crystal & symmetry & case & method & calculated band gap Eg [eV] & measured \\
\hline
CClF3 & Cmc21 & - & DFT-LDA & 6.67 & - \\
SrIrRhO6 & P-31m & - & DFT-LDA & 0.00 & - \\
Zr-Ta compound Zr2Ta5 & I4/mmm & - & GAM & 0.00 & - \\
Ti-Pb compound Ti3Pb5 & Pmmm & - & r²SCAN & 0.00 & - \\
C2H9N11O8 & C2/c & under an applied pressure of 2 GPa & HSE06+D3(BJ) & 4.47 & - \\
thiourea (thiocarbamide) & Pnma & under an applied pressure of 6 GPa & HSE06+D3 & 4.10 & - \\
SmAgO3 & Pm-3m & - & GGA-PBEsol & 0.00 & - \\
Ge2HgS2Te & P-3m1 & - & LDA (VWN) & 0.00 & - \\
Mo2 Se4 Te2 W1 & P3m1 & +3.6% axial strain in the [11-20] direction & DFT-LDA & 0.37 & - \\
strontium calcium selenide Sr3CaSe4 & Pm-3m & +1.12% shear deformation between [110] and [001] & HSE06@PBE & 3.06 & - \\
Cl1 Mn1 O3 & Cmc21 & under an applied pressure of 4 GPa & HISS & 3.34 & - \\
BaYSi4 & P6/mmm & - & HSE & 0.00 & - \\
sodium zinc fluoride Na2ZnF4 & I4/mmm & - & evGW0@r2SCAN & 8.86 & - \\
Fe6 N2 Si1 & P-31m & under an applied pressure of 15 GPa & PBEsol+DMFT & 0.00 & - \\
rock salt yttrium monoselenide & - & -0.8% axial strain in the [001] direction & M06-SX & 0.00 & unstrained YSe (Fm-3m): band gap 0 eV (a metal, no gap) \\
Ag2Pd2SbAs & P4mm & - & HSE & 0.00 & - \\